{"formula": "tetragonal zirconium monosulfide", "sg": "P4/nmm", "case": "Li at the Zr position, 25% Li doping", "xc": "HSE12s", "N(E) within ~0.4 eV of EF [states/eV per atom]": 0.304}
{"formula": "tetragonal AlInN₂", "sg": "P4/mmm", "xc": "HSE06", "computed bandgap [eV]": 2.4, "measured": "Al0.5In0.5N (alloy, wurtzite, P63mc): optical gap = 2.56 eV (film, sputtered on sapphire, degenerate n-type 10^20-10^21 cm-3, Burstein-Moss shifted)"}
{"formula": "Sn2Si6C7Ge", "sg": "Cm", "case": "neutral C vacancy (site 4 of 7), 32-atom cell, from the pure elements", "xc": "r2SCAN+SOC", "remark": "doubtful: it includes the strain energy of another functional's geometry", "defect formation energy [eV]": 1.1}
{"formula": "tetragonal Mg₅Rh₄In(110) surface", "sg": "P4/mmm", "case": "t_film = 6.6 Å", "xc": "PET-OMat-S (machine-learned potential)", "surface energy γ [J m-2]": 1.3}
{"formula": "monoclinic CdZn₂O₃", "sg": "Cc", "xc": "HSE06", "minimum atomic pair distance r_min [angstrom]": 1.969}
{"formula": "Bi2S3", "sg": "R-3c", "case": "(0001) surface, 9.3 Å film", "xc": "SevenNet-l3i5 (machine-learned potential)", "surface energy γ [J m-2]": 0.3}
{"formula": "Ag₅Sn", "case": "(010)-oriented slab, thickness ≈ 9 Å, indexed as {110} in the underlying cubic cell, In substituted for the outermost Ag", "xc": "HISS", "electron work function [eV]": 3.9}
{"formula": "tetragonal GaGe₂Bi", "sg": "I4̄2d", "xc": "r2SCAN+SOC", "N(E) within ~0.2 eV of EF [states/eV per atom]": 0.073}
{"formula": "orthorhombic Ba₂Pd₃Ga₄Sn", "sg": "C222", "case": "La at the Ba position, 1 out of 6", "xc": "AM05", "N(E) within ~0.4 eV of EF [states/eV per atom]": 0.532}
{"formula": "Ag2CO3", "sg": "P21/m", "case": "Pt substituting for Ag, 1 in 12", "xc": "r²SCAN", "length of lattice vector a [angstrom]": 3.163, "b-axis length [angstrom]": 9.677, "c-axis lattice parameter [angstrom]": 4.968, "relative change in mean atomic volume [%]": 0.788}
{"formula": "monoclinic MgSn₄ZnO₆", "sg": "Cm", "case": "two-dimensional crystal, 1L", "xc": "r2SCAN+D3(BJ)", "remark": "doubtful", "ionization potential (IP) [eV]": 5.3}
{"formula": "monoclinic Pb₆S₄SeTe", "sg": "Cm", "case": "Br at the S position (site 4 of 4), 1 out of 12", "xc": "TPSS", "remark": "doubtful: it includes the strain energy of another functional's geometry", "substitution energy [eV]": 0.0}
{"formula": "Ba5Ta4O15", "sg": "P-3m1", "case": "Hf substituting for Ba (site 1 of 3), 1 in 5", "xc": "r²SCAN", "computed widest band gap in the vicinity of the Fermi level [eV]": 2.979, "computed ε(lowest unoccupied) − ε(highest occupied) [eV]": 0.000, "measured": "undoped Ba5Ta4O15 (layered perovskite type, P-3m1): band gap = 3.9 eV (powder)"}
{"formula": "monoclinic YTl₂BiS₄", "sg": "P2/m", "xc": "r²SCAN", "length of lattice vector a [angstrom]": 7.077, "b-axis length [angstrom]": 4.064, "c-axis lattice parameter [angstrom]": 7.814}
{"formula": "tetragonal CaPt₂Ga₂(100) surface", "sg": "P4/nmm", "case": "t_film = 8.2 Å", "xc": "r²SCAN", "mean nearest-neighbour (NN) spacing [angstrom]": 2.601, "film thickness (nucleus to nucleus) [angstrom]": 6.775, "minimum atomic pair distance r_min [angstrom]": 2.454}
{"formula": "AlB2-type zirconium boride", "case": "Rh at the Zr position, 1 out of 8", "xc": "PET-OMat-S (machine-learned potential)", "substitution energy [eV]": 3.9}
{"formula": "trigonal Ni₃Au₂CuSn₆(101̄0) surface", "sg": "P3̄1m", "case": "t_film = 6.1 Å", "xc": "PBEsol", "surface energy γ [J m-2]": 1.1}
{"formula": "cubic VMnFeCo", "sg": "F4̄3m", "xc": "r²SCAN", "remark": "doubtful", "length of lattice vector a [angstrom]": 5.823}
{"formula": "monoclinic PtPd₈As₂", "sg": "C2/m", "xc": "r2SCAN+SOC", "remark": "doubtful: it includes the strain energy of another functional's geometry", "E_f [eV atom⁻¹]": -0.2}
{"formula": "Ag4Al5", "sg": "I4/mmm", "xc": "r²SCAN", "length of lattice vector a [angstrom]": 8.599, "c-axis lattice parameter [angstrom]": 4.023, "crystal density [g cm⁻³]": 6.324, "mean nearest-neighbour (NN) spacing [angstrom]": 2.792, "minimum atomic pair distance r_min [angstrom]": 2.776}
{"formula": "monoclinic Cd₃O₂Cl₂(001) surface", "sg": "P2₁/c", "case": "t_film = 11.9 Å", "xc": "r²SCAN", "surface energy γ [J m-2]": 0.7}
{"formula": "tetragonal In₂PSb", "sg": "I4̄2d", "xc": "CAM-B3LYP", "computed bandgap [eV]": 2.9}
{"formula": "La3BiIn4O12", "sg": "Pm", "xc": "r²SCAN", "hole effective mass mh* harmonically averaged over directions [m_0]": 2.834, "alloy formation enthalpy from the Pnma parent compounds BiInO₃ and LaInO₃ [meV/atom]": 2.291}
{"formula": "tetragonal Co₂NiAl₃(101) surface", "sg": "P4/mmm", "case": "t_film = 10.7 Å", "xc": "MEAM (force field)", "surface energy γ [J m-2]": 2.1}